DFT results

Compound & Space group & Theory & Result \\
\hline
GaSr$_{2}$GeSe$_{5}$ & Cmc2$_{1}$ & r²SCAN+rVV10 & Ge quadrupolar coupling magnitude 29.0 MHz; highest-frequency Ge NQR line 4.83 MHz \\
Bi$_{2}$Zr$_{6}$Sb & P-62m & r²SCAN & Sb quadrupolar coupling magnitude 120 MHz; highest-frequency Sb NQR line 36.0 MHz \\
NbHfC & Pmn2$_{1}$ & r²SCAN & Nb quadrupolar coupling magnitude 102 MHz; highest-frequency Nb NQR line 15.9 MHz; C-site V$_{zz}$ 0.46 ×10²¹ V/m²; C-site field-gradient asymmetry parameter 0.27 \\
Hf2TiNiPd3As4 & Pm & r²SCAN & Ni quadrupolar coupling magnitude 3.92 MHz; highest-frequency Ni NQR line 2.00 MHz \\
LiCa2BiSe4 & P2/m & r²SCAN+rVV10 & Bi quadrupolar coupling magnitude 187 MHz; highest-frequency Bi NQR line 31.1 MHz \\
Ba3TaAs3O & Pnma & r²SCAN+rVV10 & O quadrupolar coupling magnitude 0.232 MHz; highest-frequency O NQR line 0.068 MHz \\
Zn$_{3}$MgCa$_{2}$Ge$_{4}$ & P-4m2 & r²SCAN & Mg quadrupolar coupling magnitude 3.76 MHz; highest-frequency Mg NQR line 1.13 MHz \\
Ga$_{3}$Co$_{4}$Sc & P4/mmm & r²SCAN & Co quadrupolar coupling magnitude 7.40 MHz; highest-frequency Co NQR line 1.43 MHz \\
NiBaAs$_{2}$ & Fmm2 & r²SCAN & Ni quadrupolar coupling magnitude 2.16 MHz; highest-frequency Ni NQR line 1.19 MHz \\
RuBiAsO & P4/nmm & r²SCAN & Bi quadrupolar coupling magnitude 100 MHz; highest-frequency Bi NQR line 16.7 MHz; As-site V$_{zz}$ -5.10 ×10²¹ V/m²; As-site field-gradient asymmetry parameter 0.00; As quadrupolar coupling magnitude 38.4 MHz; highest-frequency As NQR line 19.2 MHz \\
Re$_{2}$CaSr$_{3}$N$_{6}$ & P-3m1 & r²SCAN & Re quadrupolar coupling magnitude 2841 MHz; highest-frequency Re NQR line 852 MHz; N-site V$_{zz}$ 6.25 ×10²¹ V/m²; N-site field-gradient asymmetry parameter 0.58; N quadrupolar coupling magnitude 3.09 MHz; highest-frequency N NQR line 2.77 MHz \\
LaLiNa$_{2}$Cl$_{6}$ & R3 & r²SCAN+rVV10 & La quadrupolar coupling magnitude 10.4 MHz; highest-frequency La NQR line 2.23 MHz \\
AlGa$_{2}$PdCa & Imm2 & r²SCAN & Pd quadrupolar coupling magnitude 56.1 MHz; highest-frequency Pd NQR line 14.9 MHz; Al-site V$_{zz}$ 1.31 ×10²¹ V/m²; Al-site field-gradient asymmetry parameter 0.62; Al quadrupolar coupling magnitude 4.66 MHz; highest-frequency Al NQR line 1.31 MHz \\
LaLi$_{3}$As$_{2}$ & P-3m1 & r²SCAN & As quadrupolar coupling magnitude 7.37 MHz; highest-frequency As NQR line 3.69 MHz \\
VNb$_{5}$Sb$_{2}$ & P-4m2 & r²SCAN & Sb quadrupolar coupling magnitude 36.6 MHz; highest-frequency Sb NQR line 10.9 MHz \\
Pb4LaSb3O13 & R3m & r²SCAN & Sb quadrupolar coupling magnitude 152 MHz; highest-frequency Sb NQR line 45.5 MHz \\